Na$_{2}$PdS$_{2}$ [Cmc2$_{1}$] / DFT-HSE06 / lattice constant a: 3.543 Å / lattice constant b: 10.38 Å / lattice constant c: 10.93 Å
karrooite (MgTi2O5) [Cmcm], As substituting for Mg, 1 in 6 / DFT-r2SCAN / lattice constant a: 3.743 Å / lattice constant b: 9.774 Å / lattice constant c: 10.07 Å / mean distance from the doped site to its 6 nearest neighbours: 2.180 Å / change in volume per atom: 1.380 %
Sr$_{2}$CrTaO$_{6}$ [I4/m], Rb substituting for Sr (Rb$_{Sr}$), substituted fraction x = 1/8 / DFT-r2SCAN (remark: not the ground state) / lattice constant a: 5.574 Å / lattice constant c: 7.873 Å / mean distance from the doped site to its 12 nearest neighbours: 2.860 Å / change in volume per atom: -0.140 %
Sc$_{2}$ZnO$_{4}$ [Fd-3m], Ga substituting for Sc (Ga$_{Sc}$), substituted fraction x = 1/8 / DFT-r2SCAN / lattice constant a: 8.678 Å / mean distance from the doped site to its 6 nearest neighbours: 2.026 Å / change in volume per atom: -1.653 %